DFT results

With PBEsol ΔSCF on r2SCAN+rVV10 geometries, we obtain for a surface Hf atom (bonded to 6 O, and to Br of the adsorbate; 1.3 Å below the adsorbate-free surface's top heavy atom; one of 4 alike) beside reacted SiBr4 (split into Br3Si (on Hf and O) and Br (on Hf)) on bare monoclinic HfO2(-111) (coverage 0.76 per nm²) (remark: its lab check passed, but had no case like this; other products may be lower; less sure for a transition metal in a compound) a Hf 4f7/2 core-level shift with respect to the substrate line of 0.00 eV.